Crystal & Symmetry & Case & Method & Remark & Result & measured \\
\hline
Cd3Cu & P4/mmm & - & PET-OMAD-S (machine-learned potential) & - & G_VRH 24.38 GPa; Hill-averaged Young's modulus 65.95 GPa; C11 112.2 GPa; C12 80.75 GPa; C13 46.56 GPa; C33 105.7 GPa & - \\
hexagonal CCuMo2 & P63/mmc & - & SevenNet-l3i5 (machine-learned potential) & - & formation energy 0.11 eV atom⁻¹ & - \\
tetragonal Cu3Ge & P4/mmm & constrained to the Pd3Ge lattice & WC & - & calculated bandgap energy 0.00 eV & - \\
hexagonal ZnZr2 & P63/mmc & - & r2SCAN & - & density ρ 6.875 g cm⁻³; average distance from each atom to its closest neighbor 2.847 Å; lattice parameter a 4.822 Å; cell length c 5.946 Å; average nearest-neighbor distance at the 11-coordinate Zn site 3.021 Å & - \\
rhombohedral AgPPb & R3m & - & r2SCAN & - & cell volume per atom 29.5 Å³ per atom & - \\
TlSe-type InKS2 & I4/mcm & - & PET-OMAD-S (machine-learned potential) & - & bulk modulus K 25 GPa & - \\
SrMg3S4 & P4/mmm & - & HSE06 & - & calculated lowest direct band-gap energy E_dir 3.244 eV & - \\
In5BAs2Sb4 & P3m1 & - & PET-OMat-S (machine-learned potential) & without LO-TO splitting & ω_max(Γ) 561 cm⁻¹ & - \\
tetragonal AlGaRu2 & P4/mmm & - & MACE-MPA-0 (machine-learned potential) & - & lowest optical phonon frequency at Γ (imaginary shown as negative) 123.0 cm⁻¹ & - \\
hexagonal GaNiO3 & P63/mmc & - & rev-vdW-DF2 & - & N(E) within ~0.2 eV of E_F 0.257 states/eV per atom; degree of spin polarisation around E_F 98.35 %; largest local magnetic moment (spin contribution) 0.749 μB & - \\
tetragonal Co2Pb2Sr & I4/mmm & - & PBEsol & - & cell volume per atom 21.8 Å³ per atom & - \\
Ga2Al3N5 & R3m & - & PET-OMAD-S (machine-learned potential) & - & bulk modulus K 189 GPa & - \\
cubic Ti & Pm-3n & - & PBEsol & - & N(E) within ~0.2 eV of E_F 2.416 states/eV per atom; degree of spin polarisation around E_F -13.58 %; largest local magnetic moment (spin contribution) 0.289 μB & - \\
tetragonal BiCs2F5O & I4mm & - & DD-RSH-CAM+SOC & - & calculated lowest direct band-gap energy E_dir 7.397 eV & - \\
orthorhombic MoN2Ti3 & Imma & - & r2SCAN & - & density ρ 6.061 g cm⁻³; average distance from each atom to its closest neighbor 2.043 Å; lattice parameter a 6.030 Å; lattice constant b 6.941 Å; cell length c 7.005 Å; average nearest-neighbor distance at the 3-coordinate Mo site 2.099 Å & - \\
monoclinic Ag2As2Cs3K & Pm & - & PBEsol & doubtful & static relative permittivity 12.9 & - \\
tetragonal AlMo4NbPt2 & P-4m2 & - & MACE-MPA-0 (machine-learned potential) & - & bulk modulus K 296 GPa & - \\
V3Ta2MoC6 & P4mm & - & SevenNet-0 (machine-learned potential) & - & C44 39.93 GPa; Poisson's ratio (Voigt–Reuss–Hill average) 0.411; polycrystalline longitudinal sound velocity 6.445 km/s; transverse acoustic velocity v_T in polycrystalline form 2.502 km/s; Θ_D (elastic) 391.0 K & - \\
rhombohedral BaBi2Hf & R-3m & - & r2SCAN & without LO-TO splitting & ω_max(Γ) 124 cm⁻¹ & - \\
Sc2TiB6 & P6/mmm & - & OFR2 & - & formation energy -0.93 eV atom⁻¹ & - \\
monoclinic Bi2MgO4 & C2/m & - & TASK & - & calculated bandgap energy 3.54 eV & - \\
tetragonal CGe3Pb4 & P-4m2 & +3% biaxial strain in (001), no Poisson relaxation & r2SCAN & - & average distance from each atom to its closest neighbor 2.660 Å; shortest C–X distance (X in the first shell) 2.505 Å; d_max from C to its first coordination shell 2.505 Å & - \\
B2 CoFe & Pm-3m & (110) plane strained biaxially by +1.2% & rev-vdW-DF2 & - & N(E) within ~0.2 eV of E_F 0.867 states/eV per atom; mean Fermi velocity ⟨v_F⟩ 3.453 10⁵ m/s; degree of spin polarisation around E_F -62.99 %; largest local magnetic moment (spin contribution) 2.731 μB; strain-induced change in total energy 3.731 meV atom⁻¹; mean in-plane normal stress in the tension-positive convention 4.417 GPa & unstrained CoFe (Pm-3m): ordered moment 2.9 μB (for Fe, ordered alloy, neutron diffraction and magnetometer) \\
orthorhombic CuMo2Ni & Pmm2 & constrained to the Mo2IrNi lattice & r2SCAN+SOC & - & calculated bandgap energy 0.00 eV & - \\
trigonal Ge2HfLaPt2 & P-3m1 & - & SevenNet-l3i5 (machine-learned potential) & - & lowest optical phonon frequency at Γ (imaginary shown as negative) -56.10 cm⁻¹ & - \\
tetragonal InLa2NY & P4/mmm & - & PET-OMAD-S (machine-learned potential) & - & Θ_D (elastic) 254.4 K & - \\
BeTe & P42/mnm & +1% uniaxial strain along [110] & r2SCAN & - & average transverse strain -0.297 % & - \\
trigonal BrCaO6Rh & P312 & - & PBEsol & doubtful & static relative permittivity 20.6 & - \\
rhombohedral Be2Cd2S3Te & R3m & - & PBEsol & - & lowest optical phonon frequency at Γ (imaginary shown as negative) 34.28 cm⁻¹ & - \\
TlMgRhI6 & P312 & - & PET-MAD-S 1.6 (machine-learned potential) & - & bulk modulus K 13 GPa & - \\
orthorhombic C3Ge2Si5 & Imm2 & - & r2SCAN & doubtful: it relaxed to a cell whose proportions differ from the given one's by over 8% & N(E) within ~0.4 eV of E_F 0.094 states/eV per atom & - \\
monoclinic Ga3P3S3Tl2 & Pm & - & PET-OMAD-S+D3(BJ) (machine-learned potential) & - & bulk modulus K 46 GPa & - \\